| Compound | Symmetry | System | Functional | Result |
|---|---|---|---|---|
| AgSe | I4/m, No. 87 | +2.4% uniaxial strain along [001], other dimensions held | PBEsol | electronic density of states near the Fermi level (within about 0.2 eV) 0.340 states/eV per atom; strain energy 5.459 meV atom⁻¹; uniaxial stress (tension positive) 2.960 GPa |
| VMn | Imma | - | PBEsol | electronic density of states near the Fermi level (within about 0.2 eV) 0.709 states/eV per atom; ⟨v_F⟩ 4.182 10⁵ m/s; Voigt–Reuss–Hill shear modulus 119.3 GPa; aggregate Young's modulus Y (VRH) 310.2 GPa; Poisson's ratio (Hill) 0.301; longitudinal wave speed c_L in a polycrystal 7.385 km/s |
| Ag₅NiPt₄ | Pmmm, No. 47 | on the lattice of Co5Pt4Ni | r²SCAN+rVV10 | electronic density of states near the Fermi level (within about 0.2 eV) 0.632 states/eV per atom |
| Ta6FeP2 | P-62m | +3.38% shear strain between [1-100] and [11-20] | PBEsol | electronic density of states near the Fermi level (within about 0.2 eV) 0.694 states/eV per atom; strain energy 5.814 meV atom⁻¹; τ 3.538 GPa |